First-principles data

crystal & symmetry & system & theory & remark & density of states within about 0.2 eV of the Fermi level [states/eV per atom] \\
\hline
GdSn & Pm-3m & on the lattice of LaSn & HSE06 & doubtful & 1.034 \\
NiAuSn$_8$ & C222, #21 & - & LDA & - & 0.427 \\